Computed values

crystal, case, theory, remark, ΔE_mix vs. isostructural 2D ZrTiSeS5 and 2D ZrTiSeO5 [meV/atom]
ZrTiSeSO4, 2D form, LDA, doubtful: it includes the strain energy of another functional's geometry, -129.7